crystal & system & theory & remark & theoretical eigenvalue gap between occupied and empty bands of the doped system on the k-mesh used [eV] \\
\hline
Re-substituted InGaZnO4 (R3m, 11.1% of the Ga sublattice, 1.4×10²¹ cm⁻³) & host crystal with unmixed Ga and Zn layers at its undoped r2SCAN lattice constants, regularly spaced neutral dopants on sites with mirror symmetry only, without spin-orbit effects & LAK on r2SCAN geometries & not checked against measurements; another form is close in energy, and other methods may prefer it & 0.611 \\